Calculated properties

formula, symmetry, method, result
Ac2MgGeO6, "P4/mmm, No. 123", r2SCAN shifted to the HSE06 gap, no(589 nm) 2.04; refractive index nc at 589 nm 2.03
C2O2N2Br2, "P212121, No. 19", r2SCAN+rVV10 shifted to the HSE06 gap, refractive index n along [100] at λ = 589 nm 1.78; index of refraction for b-polarized light (589 nm) 2.08; refractive index nc at 589 nm 1.68
KMgH9C2O10, "P-1, No. 2", r2SCAN shifted to the HSE06 gap, index of refraction at 56° to the b-axis for a wavelength of 589 nm 1.44; refractive index for 589 nm light polarised at an angle of 34° to the a-axis 1.55; index of refraction at 41° to the b-axis for a wavelength of 589 nm 1.58
NaTlSO4, P31c, r2SCAN shifted to the HSE06 gap, no(589 nm) 1.68; refractive index nc at 589 nm 1.67
BaTiOF4, "Pbcm, No. 57", r2SCAN shifted to the HSE06 gap, refractive index n along [100] at λ = 589 nm 1.70; index of refraction for b-polarized light (589 nm) 1.75; refractive index nc at 589 nm 1.82
K2NdPmS4, P2/m, r2SCAN+rVV10 shifted to the HSE06 gap, index of refraction at 589 nm for light polarized perpendicular to the ab-plane 2.18; index of refraction for b-polarized light (589 nm) 2.34; refractive index n along [100] at λ = 589 nm 2.34
Na2CuV2O4F6·2H2O, "P21/c, No. 14", r2SCAN shifted to the HSE06 gap, "refractive index (589 nm, 8° from c) 1.59; refractive index at 589 nm for light polarized almost perpendicular to the bc plane 1.74; index of refraction for b-polarized light (589 nm) 1.85"
Sr4Nb2O9, "P1, No. 1", r2SCAN shifted to the HSE06 gap, index of refraction at 8° to the b-axis for a wavelength of 589 nm 1.92; refractive index approximately perpendicular to (001) at a wavelength of 589 nm 1.92; refractive index at 589 nm for light polarized almost perpendicular to the bc plane 1.96